| Crystal | Symmetry | Case | Functional | Remark | Result |
|---|---|---|---|---|---|
| AsGa7P6 | #146 | neutral phosphorus-site vacancy (site 2 of 2), 28-site supercell, all Δμ = 0 relative to the elemental phases | DFT-r2SCAN | - | E_f 4.0 eV |
| Nb2Cu4AlGa | P4/mmm | - | DFT-r2SCAN | - | volume 14 Å³/atom |
| AuCa2Pt | #11 | (010) face, 8.8 Å slab | DFT-HSE06 | doubtful: it includes the strain energy of another functional's geometry | surface energy 0.8 J/m^2 |
| BaPd6Ge4 | P-6m2 | neutral Ge vacancy (10-fold site), 33-atom cell | DFT-r2SCAN | - | average DOS within approximately ±0.4 eV of the Fermi level 0.401 states/eV per atom |